Calculated properties

LaAuGaAl2 (Imm2), (100) slab, 6.5 Å film by DFT-HSE06 -> work function 3.9 eV
Pd2Bi (P-62m), (10-10) slab, 20.0 Å film by DFT-HSE06 -> density of states within about 0.2 eV of the Fermi level 0.392 states/eV per atom